With r2SCAN molecular dynamics, we obtain for the recoil ejection of O from the surface of adsorbate-free monoclinic ZrO₂(001) surface after reconstruction (O atom 1.62 Å below the topmost atom, with 3 O-Zr bonds to the surface, 12.44 eV recoil along the outward surface normal, 1.07 nm² cell, 0 K, single trajectory) a magnetic moment within the O's atomic spheres (at 40.57 fs) of 1.07 μB, a magnetic moment within the O's atomic spheres (at 50.78 fs) of 1.21 μB, a magnetic moment within the O's atomic spheres (at 62.64 fs) of 1.29 μB, a magnetic moment within the O's atomic spheres (at 78.47 fs) of 1.33 μB and a magnetic moment within the O's atomic spheres (at 96.2 fs) of 1.34 μB.